First-principles data

formula & space group & functional & per-atom electron population of the occupied F(2p) states & VBM-referenced center of mass of the occupied F 2p partial DOS [eV] \\
\hline
C$_{22}$H$_{4}$F$_{8}$O$_{2}$ & P-1, No. 2 & r2SCAN+rVV10 & 5.2 & -6.52 \\